At the r2SCAN level, Ga1 Hf3 N2 (#194) shows a ρλ along the worst axis of 27.2 ×10⁻¹⁶ Ω m². According to HSE06, Br1 H4 P1 (#129) has a calculated Eg (direct) of 5.42 eV, a calculated electronic band gap Eg with SOC included of 5.14 eV and a calculated min. direct gap (incl. SOC) of 5.30 eV.